First-principles data

When an O atom (bonded to 2 H, and to Zn of the surface; donating an H bond to O) of intact adsorbed H2O on clean surface of InGaZnO₄ in the amorphous phase (coverage 0.86 per nm²) is calculated with r²SCAN ΔSCF on r²SCAN+rVV10 geometries (remark: not checked against measurements; one small patch, and a learned potential made the glass; at best metastable, as a reacted form is lower), the O 1s binding energy shift relative to O bonded to 2 H in gas-phase H₂O is -0.30 eV, the initial-state O 1s chemical shift referenced to O bonded to 2 H atoms in the free H₂O molecule is 2.14 eV and the final-state effect on the O 1s core-electron binding energy shift from O bonded to 2 H in gaseous H₂O is -2.44 eV.
We ran PBEsol ΔSCF on r²SCAN+rVV10 geometries on an O atom (in Cl3H2HfO3Zr; bonded to Zr and Hf) of the adsorbed product of the step Hf-O-H* + ZrCl4 → Hf-O-ZrCl3* + HCl (earlier: HfCl4 binds at O-H and loses Cl as HCl, then H2O replaces the grafted group's Cl with OH, releasing HCl (three times)) on α-cristobalite SiO₂(101) slab with single (Q3) silanols at a coverage of 4.9 nm⁻² (coverage 0.61 per nm²) (remark: not checked against measurements; the product may have lower forms) and found that its O 1s binding energy shift relative to O bonded to 2 H in gas-phase H₂O is -3.37 eV.
We ran PBEsol ΔSCF on HSE06 geometries on an O atom (bonded to 2 Si at 1.64 to 1.65 Å with an angle of 127°; 6.1 Å into the amorphous SiO2 from the interface) in a stack of nitrided SiO2 on Si0.75Ge0.25(110) strained to Si (remark: atoms' shifts narrowly missed their lab check; one small model of the interface) and found that its O 1s XPS peak shift towards higher binding energy from the average position inside the amorphous SiO₂ is 0.01 eV, its O 1s binding energy shift without final-state screening, measured from the average line inside the amorphous SiO₂ is 0.08 eV and its ΔBE(O 1s) from final-state screening (vs. a-SiO₂ interior average) is -0.07 eV.
When a Pt substitutional on Zr (Pt(Zr)) in baddeleyite (zirconium oxide) (charge -2, atom: O with 1 Pt at 2.05 Å and 3 Zr at 2.15 to 2.23 Å, 2.1 Å from the defect) is calculated with r²SCAN ΔSCF (remark: such values missed their lab check), the O 1s core-level shift relative to the same site in the perfect crystal is 0.08 eV, the ΔE_B(O 1s) relative to the perfect-crystal O site average is 0.30 eV, the initial-state O 1s binding-energy shift with respect to the corresponding site in the pristine crystal is 0.21 eV and the final-state contribution to the O 1s core-level shift relative to the same site in the perfect crystal is -0.13 eV.
When an O atom (bonded to Mo) of intact adsorbed MoO2Cl2 on clean m-HfO₂(-111) (coverage 0.76 per nm²) is calculated with HSE06 ΔSCF on r²SCAN+rVV10 geometries (remark: not checked against measurements), the O 1s BE shift (reference: O attached to Mo in MoO₂Cl₂ vapor) is -2.15 eV.
We ran LAK ΔSCF on r²SCAN geometries on an O atom (neighbours Zn at 1.94 Å (which has 4 O), Zn at 1.95 Å (4 O), Zn at 2.01 Å (4 O), Zn at 2.02 Å (3 O); 2.6 Å from the defect) at an O vacancy (charge 0; the missing O was bonded to 1 In and 3 Zn; nearest metals Zn at 1.5 Å, Zn at 1.7 Å, In at 1.9 Å, Zn at 2.5 Å and Zn at 3.6 Å) in amorphous phase of In-Ga-Zn-O with 1:1:4 cation stoichiometry (remark: not checked against measurements; a learned potential made the glass) and found that its O 1s BE shift vs. mean O BE of the defect-free film is -0.15 eV.
We ran HSE06 ΔSCF on r²SCAN geometries on an O atom (neighbours In at 2.10 Å (which has 6 O), In at 2.18 Å (5 O), In at 2.20 Å (6 O), In at 2.22 Å (6 O)) in amorphous In-Zn mixed oxide with a molar In-to-Zn ratio of 1:1 (defect-free, quenched sample 1) (remark: not checked against measurements; a learned potential made the glass) and found that its O 1s BE shift vs. mean O BE of the defect-free film is -0.04 eV.
We ran LAK ΔSCF on r²SCAN geometries on an O atom (neighbours Ga at 1.84 Å (which has 4 O), Ga at 1.86 Å (4 O), Zn at 1.91 Å (4 O)) in amorphous Ga-Zn mixed oxide with a molar Ga-to-Zn ratio of 2:1 (defect-free, quenched sample 1) (remark: not checked against measurements; a learned potential made the glass) and found that its O 1s BE shift vs. mean O BE of the defect-free film is 0.31 eV.
When a hydroxyl's O at an O vacancy holding two H (charge +2) in amorphous phase of In-Ga-Zn-O with 3:1:1 cation stoichiometry is calculated with HSE06 ΔSCF on r²SCAN geometries (remark: a learned potential made the glass; without the cell's charged background, about 0.2 eV higher per unit of positive charge), the mean O 1s core-level binding-energy shift over 4 sites (relative to the O mean in the defect-free film) is 1.45 eV, the minimum ΔE_B(O 1s) over 4 sites, referenced to the mean for O in the defect-free film is 0.52 eV and the O 1s core-level shift (CLS) from the mean O 1s BE of the defect-free film, maximum across 4 sites is 2.02 eV.
When an O atom (bonded to 2 Al at 1.71 to 1.76 Å with an angle of 150°; 2.1 Å into the amorphous Al2O3 from the interface) in a stack of Al₂O₃ on In₀.₅Ga₀.₅As(001) (As-term.) is calculated with HSE06 ΔSCF (remark: atoms' shifts narrowly missed their lab check; one small model of the interface; the alloy is an ordered stand-in), the O 1s XPS peak shift towards higher binding energy from the average position inside the amorphous Al₂O₃ is -1.76 eV.
We ran r²SCAN ΔSCF on an O atom (of a hydroxyl; neighbours Ga at 1.97 Å (which has 4 O), Zn at 1.97 Å (4 O), In at 2.33 Å (6 O); H at 0.977 Å; 0.98 Å from the defect) at interstitial H (charge -1; as a hydroxyl; nearest metals Ga at 2.4 Å, Zn at 2.5 Å, Ga at 2.8 Å, Ga at 2.9 Å and In at 3.0 Å) in amorphous phase of In-Ga-Zn-O with 4:2:3 cation stoichiometry (remark: a learned potential made the glass; it may ionize in a larger cell; metals trap two of the electrons, and in HSE06 such forms are almost never as stable as charge +1; includes a lasting rearrangement of the glass; without the cell's charged background, about 0.2 eV higher per unit of positive charge) and found that its O 1s BE shift vs. mean O BE of the defect-free film is 1.15 eV.
When a complex of a N substitutional on O and a Sn substitutional on Zn (N(O)–Sn(Zn)) in wurtzite zinc(II) oxide (charge +1, atom: O with 1 Sn at 2.00 Å and 3 Zn at 2.03 to 2.08 Å, 2.0 Å from the defect) is calculated with PBEsol ΔSCF on r²SCAN geometries (remark: such values missed their lab check), the O 1s binding energy shift with respect to the pristine bulk is 1.06 eV.
We ran r²SCAN ΔSCF on HSE06 geometries on an O atom (bonded to 1 H at 0.96 Å and 3 Zr at 2.21 to 2.40 Å; bonded to the added H; 0.5 Å into the amorphous ZrO2 from the interface) at interstitial H (charge +1; at the interface) in a stack of amorphous ZrO2 on amorphous Al2O3 (remark: atoms' shifts narrowly missed their lab check; one small model of the interface) and found that its O 1s BE shift vs. the same atom without the defect is 2.64 eV.
When an O atom (bonded to 2 Si at 1.62 to 1.63 Å with an angle of 137°; 5.7 Å into the amorphous SiO2 from the interface) in a stack of SiO₂ on unstrained Si₀.₂₅Ge₀.₇₅(001) is calculated with HSE06 ΔSCF (remark: atoms' shifts narrowly missed their lab check; one small model of the interface; the alloy is an ordered stand-in), the O 1s XPS peak shift towards higher binding energy from the average position inside the amorphous SiO₂ is 0.00 eV.
We ran PBEsol ΔSCF on HSE06 geometries on an O atom (bonded to 2 Si at 1.59 to 1.60 Å with an angle of 141°; 5.9 Å into the amorphous SiO2 from the interface) in a stack of SiO₂/Si(111) stack (remark: atoms' shifts narrowly missed their lab check; one small model of the interface) and found that its O 1s XPS peak shift towards higher binding energy from the average position inside the amorphous SiO₂ is -0.14 eV, its O 1s binding energy shift without final-state screening, measured from the average line inside the amorphous SiO₂ is -0.18 eV and its ΔBE(O 1s) from final-state screening (vs. a-SiO₂ interior average) is 0.04 eV.
When an O atom (bonded to C; O-C 1.14 Å; one of 2 alike) of intact adsorbed dicobalt hexacarbonyl tert-butylacetylene on bare Rh(111) (coverage 1.01 per nm²) is calculated with PBEsol ΔSCF on r²SCAN+rVV10 geometries (remark: not checked against measurements; at best metastable, as a reacted form is lower), the core-level O 1s binding-energy shift (relative to O bonded to C in gaseous CCTBA, after adding the adsorbate-free surface's work function) is -1.63 eV.